Simulation summary

H* on Al-terminated Al₃Ti(110) pre-covered with 17.1 H nm⁻² (1.4 nm² surface supercell) was studied in rev-vdW-DF2 (remark: the search may have missed a lower arrangement of the layer), where its nearest surface Al distance from adsorbate H equals 1.78 Å.
Within rev-vdW-DF2, AlH(CH3)2 adsorbed on Al-terminated RuAl(100) precovered with 13.0 F per nm² (1.07 nm² cell) (remark: the surface itself rearranges) is found to have a nearest surface Al distance from adsorbate H of 1.69 Å, a longest aluminum-carbon bond length in the adsorbate of 1.95 Å and an Al–H bond length in the adsorbate of 1.80 Å.